Calculated properties

compound, case, method, remark, outward kinetic energy left to the F once it has escaped (estimated after a recoil of 5.296 eV) [eV], outward kinetic energy left to the F once it has escaped (estimated after a recoil of 7.229 eV) [eV]
"Mo(110), with half a layer of O in threefold hollows (2×1), then modified (added F: 3.6 per nm²)", "recoil ejection of F from the surface, T = 0 K, cell area A = 1.12 nm², outward recoil ⊥ surface, outermost F bound to 3 substrate Mo atoms", r2SCAN molecular dynamics, not checked against measurements, 0.19, 2.16